First-principles data

Compound & Symmetry & System & Method & Surface formation energy [J m⁻²] \\
\hline
Ni5Ge & C2/m & (100) surface, 3.7 Å film & DFT (r2SCAN) & 2.3 \\